Computed values

CSi3 (space group C2/m) by DFT (PBE) => mean C–neighbor distance (4 nearest neighbors) 1.986 Å